Simulation summary

Task: estimate the GFN1-xTB (tight binding) result for Ga2Al3P3As2 in Imm2.
Answer: volume 22.0 Å^3/atom

Q: What does optB88-vdW give for Mg2Rh3In in Cmmm?
A: The density of states N(E) averaged over approximately E_F ± 0.2 eV is 0.398 states/eV per atom.

Q: What does r2SCAN give for SrInAlGe2 in P3m1?
A: The unit-cell edge length a is 4.374 angstrom, the lattice constant c is 7.553 angstrom, the density is 4.973 g/cc and the mean nearest-neighbour distance is 2.761 angstrom.

Task: estimate the SOGGA result for Fr2CaH4 in I4/mmm.
Answer: lowest zone-centre optic mode frequency (negative when imaginary) 40.17 cm⁻¹, average high-frequency dielectric constant 3.875, isotropically averaged refractive index n(λ → ∞) 1.968 and n_e − n_o -0.026

Q: What does HISS give for Mg2Cd3S2Se3 in R3m (constrained to the Mg2Zn3S2Se3 lattice)?
A: The calculated energy gap is 2.75 eV.

Q: What does HSE06 give for SrPt2Cd3 in P6/mmm?
A: The calculated energy gap is 0.00 eV.

Q: What does SevenNet-l3i5 (machine-learned potential) give for Sn6Se2Te3S in C2?
A: The volume is 30.1 Å^3/atom.

Q: What does r2SCAN+SOC give for TaWMo2P4 in Fmm2?
A: The E_f is -0.70 eV per atom.